interfacial diffusion of Mn at the Rh(111)/β-Si3N4(0001) coincidence interface, matched at 25:3 surface cells, rotated by 30°, Si3N4 strained by 2% and 2% | RPBE (remark: the same calculation in r2SCAN missed its lab check; an idealized interface) | Em(Mn_Rh–V_Rh) along [-101]: 1.89 eV | Em(Mn_Rh–V_Rh) along [1-21]: 1.89 eV | activation energy for migration of the Mn interstitial or interstitialcy along [-101]: 2.01 eV | activation energy for migration of the Mn interstitial or interstitialcy along [1-21]: 2.01 eV